{"formula": "In3PdSc4 (110) surface", "sg": "P4/mmm, #123", "case": "11.6 Å film", "xc": "GGA-PBEsol", "calculated E_g [eV]": 0.00}
{"formula": "TiWN", "sg": "I41md", "case": "(110) surface, 7.4 Å film", "xc": "v2-sregTM", "calculated E_g [eV]": 0.00}
{"formula": "Ni2PdCo (110) surface", "sg": "P4/mmm, #123", "case": "3.6 Å film", "xc": "vdW-DF2", "calculated E_g [eV]": 0.00}
{"formula": "Sn4Se3STe4", "sg": "Cm, #8", "xc": "HSEsol", "calculated E_g [eV]": 0.00}
{"formula": "TaS2H", "sg": "R3m", "case": "sheet, 1 layer", "xc": "HSE06+D3", "calculated E_g [eV]": 3.35}
{"formula": "AuInSn", "sg": "F-43m", "case": "(110) surface, 9.3 Å film", "xc": "SCAN+rVV10", "calculated E_g [eV]": 0.00}
{"formula": "PtScGe", "sg": "Pnma, #62", "xc": "HSE03", "calculated E_g [eV]": 0.00}
{"formula": "CuBiO3", "sg": "Pnma", "xc": "vdW-DF-cx", "calculated E_g [eV]": 0.00}
{"formula": "NiCo3 (100) surface", "sg": "I4/mmm, #139", "case": "3.5 Å film", "xc": "HSE", "calculated E_g [eV]": 0.00}
{"formula": "NaCs2As", "sg": "P6_3/mmc, #194", "xc": "HSEsol", "calculated E_g [eV]": 0.69}
{"formula": "CdPb3SSe3", "sg": "Cm, #8", "xc": "HISS", "calculated E_g [eV]": 1.40}
{"formula": "MoW4Ta (010) surface", "sg": "P2_1/m, #11", "case": "8.9 Å film", "xc": "HSE", "calculated E_g [eV]": 0.00}
{"formula": "PbBeSb2", "sg": "I-42d, #122", "xc": "HSEsol", "calculated E_g [eV]": 0.00}
{"formula": "uranium boron carbide (UBC)", "sg": "Cmcm, #63", "case": "(100) surface plane, 7.2 Å film", "xc": "r²SCAN", "calculated E_g [eV]": 0.00}
{"formula": "In3Cu (110) surface", "sg": "P2_1/m, #11", "case": "3.5 Å film", "xc": "r²SCAN", "calculated E_g [eV]": 0.00}
{"formula": "YCaO4 (010) surface", "sg": "Cm, #8", "case": "7.5 Å film", "xc": "HSE", "calculated E_g [eV]": 0.35}